{"compound": "Sc6Zn5In", "space_group": "Immm", "method": "r2SCAN", "interband contribution to ε_2 at 3 eV": 12, "interband contribution to ε_2 at 5 eV": 7.5}
{"compound": "NaCaTlPb", "space_group": "F4̄3m, cubic", "method": "r2SCAN", "interband contribution to ε_2 at 0.5 eV": 247, "interband contribution to ε_2 at 0.75 eV": 229, "interband contribution to ε_2 at 1 eV": 67, "interband contribution to ε_2 at 1.25 eV": 26, "interband contribution to ε_2 at 1.5 eV": 13, "interband contribution to ε_2 at 2 eV": 4.6}
{"compound": "Sr₂ZnReO₆", "space_group": "I4/m, tetragonal", "method": "r2SCAN", "interband contribution to ε_2 at 0.5 eV": 7.5, "interband contribution to ε_2 at 0.75 eV": 0.94, "interband contribution to ε_2 at 1 eV": 0.09, "interband contribution to ε_2 at 1.25 eV": 0.00, "interband contribution to ε_2 at 1.5 eV": 0.00, "interband contribution to ε_2 at 2 eV": 0.00}
{"compound": "Ti₃Mn₂Au", "space_group": "P4/mmm, tetragonal", "method": "r2SCAN", "interband contribution to ε_2 at 0.5 eV": 78, "interband contribution to ε_2 at 0.75 eV": 67, "interband contribution to ε_2 at 1 eV": 34, "interband contribution to ε_2 at 1.25 eV": 22, "interband contribution to ε_2 at 1.5 eV": 21, "interband contribution to ε_2 at 2 eV": 14}
{"compound": "Pd₁₅GaBi₄", "space_group": "P4/mmm, tetragonal", "method": "r2SCAN", "interband contribution to ε_2 at 3 eV": 12, "interband contribution to ε_2 at 5 eV": 7.1}
{"compound": "Ag9InAl2", "space_group": "P4/mmm", "method": "r2SCAN", "interband contribution to ε_2 at 3 eV": 6.4, "interband contribution to ε_2 at 5 eV": 4.1}
{"compound": "La2PtSn2", "space_group": "C2/m", "method": "r2SCAN", "interband contribution to ε_2 at 0.5 eV": 41, "interband contribution to ε_2 at 0.75 eV": 25, "interband contribution to ε_2 at 1 eV": 21, "interband contribution to ε_2 at 1.25 eV": 21, "interband contribution to ε_2 at 1.5 eV": 19, "interband contribution to ε_2 at 2 eV": 19}
{"compound": "La₄IrPSe₂", "space_group": "P2/m, monoclinic", "method": "r2SCAN+rVV10", "interband contribution to ε_2 at 3 eV": 10, "interband contribution to ε_2 at 5 eV": 8.3}
{"compound": "Ru₂NbSn", "space_group": "I4/mmm, tetragonal", "method": "r2SCAN", "interband contribution to ε_2 at 0.5 eV": 23, "interband contribution to ε_2 at 0.75 eV": 17, "interband contribution to ε_2 at 1 eV": 15, "interband contribution to ε_2 at 1.25 eV": 6.6, "interband contribution to ε_2 at 1.5 eV": 8.3, "interband contribution to ε_2 at 2 eV": 19}
{"compound": "ZnZrTe₂", "space_group": "Amm2, orthorhombic", "method": "r2SCAN", "interband contribution to ε_2 at 3 eV": 13, "interband contribution to ε_2 at 5 eV": 10}
{"compound": "Ta₅Ni₄P₄", "space_group": "I4/m, tetragonal", "method": "r2SCAN", "interband contribution to ε_2 at 3 eV": 17, "interband contribution to ε_2 at 5 eV": 12}
{"compound": "Y₅GeSe₅", "space_group": "C2/m, monoclinic", "method": "r2SCAN+rVV10", "interband contribution to ε_2 at 3 eV": 4.2, "interband contribution to ε_2 at 5 eV": 6.8}
{"compound": "La4PtIn12", "space_group": "Im-3m", "method": "r2SCAN", "interband contribution to ε_2 at 0.5 eV": 98, "interband contribution to ε_2 at 0.75 eV": 62, "interband contribution to ε_2 at 1 eV": 55, "interband contribution to ε_2 at 1.25 eV": 35, "interband contribution to ε_2 at 1.5 eV": 35, "interband contribution to ε_2 at 2 eV": 24}
{"compound": "SrAu3", "space_group": "Pmmm", "method": "r2SCAN", "interband contribution to ε_2 at 0.5 eV": 1.6, "interband contribution to ε_2 at 0.75 eV": 1.6, "interband contribution to ε_2 at 1 eV": 3.7, "interband contribution to ε_2 at 1.25 eV": 9.7, "interband contribution to ε_2 at 1.5 eV": 21, "interband contribution to ε_2 at 2 eV": 13}
{"compound": "Pd₅SbSe", "space_group": "P4/mmm, tetragonal", "method": "r2SCAN", "interband contribution to ε_2 at 0.5 eV": 41, "interband contribution to ε_2 at 0.75 eV": 37, "interband contribution to ε_2 at 1 eV": 27, "interband contribution to ε_2 at 1.25 eV": 27, "interband contribution to ε_2 at 1.5 eV": 22, "interband contribution to ε_2 at 2 eV": 14}
{"compound": "LaNiSn₂", "space_group": "Cmcm, orthorhombic", "method": "r2SCAN", "interband contribution to ε_2 at 3 eV": 14, "interband contribution to ε_2 at 5 eV": 8.8}
{"compound": "YNi₂RuB", "space_group": "P4/mmm, tetragonal", "method": "r2SCAN", "interband contribution to ε_2 at 0.5 eV": 21, "interband contribution to ε_2 at 0.75 eV": 39, "interband contribution to ε_2 at 1 eV": 36, "interband contribution to ε_2 at 1.25 eV": 32, "interband contribution to ε_2 at 1.5 eV": 29, "interband contribution to ε_2 at 2 eV": 29}
{"compound": "BaNiAl₄", "space_group": "Pmma, orthorhombic", "method": "r2SCAN", "interband contribution to ε_2 at 0.5 eV": 38, "interband contribution to ε_2 at 0.75 eV": 34, "interband contribution to ε_2 at 1 eV": 27, "interband contribution to ε_2 at 1.25 eV": 29, "interband contribution to ε_2 at 1.5 eV": 28, "interband contribution to ε_2 at 2 eV": 21}
{"compound": "Zr2S3", "space_group": "P-31c", "method": "r2SCAN", "interband contribution to ε_2 at 0.5 eV": 17, "interband contribution to ε_2 at 0.75 eV": 19, "interband contribution to ε_2 at 1 eV": 19, "interband contribution to ε_2 at 1.25 eV": 18, "interband contribution to ε_2 at 1.5 eV": 12, "interband contribution to ε_2 at 2 eV": 3.9}
{"compound": "Ru₅PtAl₆", "space_group": "Immm, orthorhombic", "method": "r2SCAN", "interband contribution to ε_2 at 3 eV": 11, "interband contribution to ε_2 at 5 eV": 6.4}
{"compound": "La2Pd2Pt4P", "space_group": "I4/mmm", "method": "r2SCAN", "interband contribution to ε_2 at 3 eV": 13, "interband contribution to ε_2 at 5 eV": 9.4}
{"compound": "PTeO₅", "space_group": "Pnma, orthorhombic", "method": "r2SCAN", "interband contribution to ε_2 at 0.5 eV": 5.7, "interband contribution to ε_2 at 0.75 eV": 1.9, "interband contribution to ε_2 at 1 eV": 0.93, "interband contribution to ε_2 at 1.25 eV": 0.47, "interband contribution to ε_2 at 1.5 eV": 0.27, "interband contribution to ε_2 at 2 eV": 0.14}
{"compound": "ordered Hf₂CoAs₀.₅P₀.₅", "space_group": "Pm, monoclinic", "method": "r2SCAN", "interband contribution to ε_2 at 3 eV": 13, "interband contribution to ε_2 at 5 eV": 12}
{"compound": "Sr₂PdPt₃Bi₄", "space_group": "P4̄m2, tetragonal", "method": "r2SCAN+rVV10", "interband contribution to ε_2 at 0.5 eV": 82, "interband contribution to ε_2 at 0.75 eV": 40, "interband contribution to ε_2 at 1 eV": 22, "interband contribution to ε_2 at 1.25 eV": 20, "interband contribution to ε_2 at 1.5 eV": 18, "interband contribution to ε_2 at 2 eV": 11}
{"compound": "ScNi₂B₄", "space_group": "Immm, orthorhombic", "method": "r2SCAN", "interband contribution to ε_2 at 0.5 eV": 34, "interband contribution to ε_2 at 0.75 eV": 19, "interband contribution to ε_2 at 1 eV": 20, "interband contribution to ε_2 at 1.25 eV": 22, "interband contribution to ε_2 at 1.5 eV": 28, "interband contribution to ε_2 at 2 eV": 18}
{"compound": "LaSbTe", "space_group": "I4/mmm, tetragonal", "method": "r2SCAN+rVV10", "interband contribution to ε_2 at 0.5 eV": 4.0, "interband contribution to ε_2 at 0.75 eV": 7.4, "interband contribution to ε_2 at 1 eV": 12, "interband contribution to ε_2 at 1.25 eV": 6.9, "interband contribution to ε_2 at 1.5 eV": 5.6, "interband contribution to ε_2 at 2 eV": 3.7}
{"compound": "BaRhSn₃", "space_group": "I4mm, tetragonal", "method": "r2SCAN", "interband contribution to ε_2 at 0.5 eV": 52, "interband contribution to ε_2 at 0.75 eV": 48, "interband contribution to ε_2 at 1 eV": 57, "interband contribution to ε_2 at 1.25 eV": 30, "interband contribution to ε_2 at 1.5 eV": 17, "interband contribution to ε_2 at 2 eV": 14}
{"compound": "LiCd₃", "space_group": "P6₃/mmc, hexagonal", "method": "r2SCAN", "interband contribution to ε_2 at 0.5 eV": 51, "interband contribution to ε_2 at 0.75 eV": 32, "interband contribution to ε_2 at 1 eV": 40, "interband contribution to ε_2 at 1.25 eV": 39, "interband contribution to ε_2 at 1.5 eV": 45, "interband contribution to ε_2 at 2 eV": 18}
{"compound": "Zr₂Ag₃In₃", "space_group": "Pmmm, orthorhombic", "method": "r2SCAN", "interband contribution to ε_2 at 0.5 eV": 69, "interband contribution to ε_2 at 0.75 eV": 35, "interband contribution to ε_2 at 1 eV": 27, "interband contribution to ε_2 at 1.25 eV": 17, "interband contribution to ε_2 at 1.5 eV": 13, "interband contribution to ε_2 at 2 eV": 13}
{"compound": "Sr₂Pt₄Zn₃Ge", "space_group": "P4̄m2, tetragonal", "method": "r2SCAN", "interband contribution to ε_2 at 0.5 eV": 76, "interband contribution to ε_2 at 0.75 eV": 43, "interband contribution to ε_2 at 1 eV": 29, "interband contribution to ε_2 at 1.25 eV": 31, "interband contribution to ε_2 at 1.5 eV": 26, "interband contribution to ε_2 at 2 eV": 15}
{"compound": "YRuPtSi2", "space_group": "I-4m2", "method": "r2SCAN", "interband contribution to ε_2 at 3 eV": 9.8, "interband contribution to ε_2 at 5 eV": 8.1}
{"compound": "MgZrCu₃", "space_group": "Cmcm, orthorhombic", "method": "r2SCAN", "interband contribution to ε_2 at 0.5 eV": 99, "interband contribution to ε_2 at 0.75 eV": 69, "interband contribution to ε_2 at 1 eV": 57, "interband contribution to ε_2 at 1.25 eV": 40, "interband contribution to ε_2 at 1.5 eV": 31, "interband contribution to ε_2 at 2 eV": 19}